Computed values

crystal; theory; cohesive energy per unit volume from diffusion Monte Carlo [eV/Å³]
γ-lithium metaborate; derived from r2SCAN and from diffusion Monte Carlo on cohesion (with LDA's fixed nodes); 0.833